With DFT-r2SCAN, we obtain for tetragonal InFe (space group P4/mmm, No. 123) a magnetic moment of 0.00 μB/atom.
Calculations on Sn2SbTe (space group R-3m) with rev-vdW-DF2 yield a volume of 30.4 Å³/atom.
With DFT-r2SCAN, we obtain for rhombohedral Lu$_{3}$Ca$_{2}$N$_{4}$ (space group R$\bar{3}$m, No. 166) an E$_{f}$ of -1.64 eV/atom.
With DFT-r2SCAN, we obtain for cubic Ta$_{4}$Sr$_{3}$NaO$_{12}$ (space group Im$\bar{3}$, No. 204) a D$_{calc}$ of 7.74 g cm⁻³, an energy above the lowest-energy combination of other phases of 35 meV atom⁻¹, a cohesive energy (E$_{coh}$) of 6.71 eV/atom and a total DOS at the Fermi energy of 0.19 per eV per atom.
Calculations on trigonal Al$_{4}$Be$_{16}$Rh$_{3}$Fe (space group P3m1, No. 156) with DFT-r2SCAN (remark: the magnetic order is undecided) yield a magnetic moment of 0.00 μB/atom.
Calculations on orthorhombic Cu$_{10}$SrO$_{6}$ (space group Pnna, No. 52) (temperature: 300) with Boltzmann equation in r2SCAN+U yield a r2SCAN+U BTE lattice thermal conductivity κ$_{lat}$ at 300 K, averaged over x, y and z of 1.18 W m⁻¹ K⁻¹, a minimum over directions of the lattice thermal conductivity κ$_{l}$ at 300 K from Boltzmann transport using r2SCAN with a Hubbard U correction of 0.96 W m⁻¹ K⁻¹, a κ$_{lat}$ anisotropy ratio (max/min) at 300 K from BTE calculations using r2SCAN with a Hubbard U correction of 1.52, a mean relative phonon linewidth at 300 K (r2SCAN+U) of 3.1 % and a relative coherence contribution to the lattice thermal conductivity at 300 K (r2SCAN+U) of 32 %.
Calculations on Zr8Tc (space group R-3) with PET-MAD, in a cluster expansion on structures that the potential relaxed and DFT didn't yield a cluster-expansion ordering energy based on a machine-learned interatomic potential of 57 meV atom⁻¹.
Calculations on Co2Si (space group Pnma) with DFT-r2SCAN yield a G-modulus of 117 GPa and a Young's modulus E of 302 GPa. In the lab, it shows a Young's modulus of 150 GPa.
Calculations on tetragonal GaInP$_{2}$ (space group P$\bar{4}$m2, No. 115) with DFT-r2SCAN yield a volume of 22.9 Å³/atom.
With DFT-r2SCAN, we obtain for the (100) facet of orthorhombic HfCuTlS$_{3}$ (space group Pnma, No. 62) an ionization potential (IP) of 4.07 eV.
With DFT-HSE06, we obtain for monoclinic In$_{2}$Be$_{2}$Si$_{2}$O$_{7}$ (space group Pc, No. 7) a calculated E$_{g}$ (direct) of 3.37 eV and a bandgap calculated with spin–orbit coupling (SOC) of 2.93 eV.
With DFT-HSE06, we obtain for monoclinic Au$_{3}$LuO$_{6}$ (space group C2/m, No. 12) a calculated E$_{g}$ (direct) of 2.72 eV.
Calculations on cubic Sc$_{2}$CdO$_{4}$ (space group Fd$\bar{3}$m, No. 227) with DFT-r2SCAN yield a volume of 13.0 Å³/atom.
With DFT-r2SCAN, we obtain for the (102) facet of monoclinic Pt$_{3}$Ir$_{2}$P$_{10}$ (space group P2$_{1}$/c, No. 14) an electron work function of 5.28 eV.
Calculations on CaYMgSi2 (space group Pnma) with DFT-r2SCAN yield a magnetic moment of 0.00 μB/atom.
With DFT-r2SCAN, we obtain for LiAg2Sb (space group Cmcm) an rms group velocity of electrons at the Fermi energy of 7.76 10⁵ m/s, a plasma energy along the a direction of 3.50 eV, an intraband plasma frequency for b-axis polarisation of 4.33 eV and a Drude plasma frequency for E ∥ c of 4.63 eV.